Crystal, Symmetry, System, Functional, Remark, Result
PtNi3Si4, Pm, -, r2SCAN, -, mean density of states in a window of roughly ±0.4 eV centred on EF 0.263 states/eV per atom
IrTe2, Pa-3, "neutral Ir vacancy, 24-atom cell", PBE, -, mean density of states in a window of roughly ±0.4 eV centred on EF 0.516 states/eV per atom
AlPt₃, I4/mcm, -, LDA, -, mean density of states in a window of roughly ±0.4 eV centred on EF 0.516 states/eV per atom
MgSi2, R-3m, "neutral Mg interstitial, 48-atom cell", revPBE+D3(BJ), doubtful, mean density of states in a window of roughly ±0.4 eV centred on EF 0.225 states/eV per atom
Zr2Ga, I4/mcm, -, SCAN, -, mean density of states in a window of roughly ±0.4 eV centred on EF 0.949 states/eV per atom
Co₄NbTa, F4̄3m, -, TPSS, -, mean density of states in a window of roughly ±0.4 eV centred on EF 1.486 states/eV per atom; spin polarisation in the vicinity of the Fermi level -9.73 %; highest spin magnetic moment among all atomic sites 0.316 Bohr magnetons
GeMoSi, I4mm, "substitutional aluminum on the silicon site (Al_Si), substitution level 1/9", r2SCAN, doubtful, mean density of states in a window of roughly ±0.4 eV centred on EF 0.177 states/eV per atom
C₃Hf₄N, Pm3̄m, -, WC, doubtful, mean density of states in a window of roughly ±0.4 eV centred on EF 0.179 states/eV per atom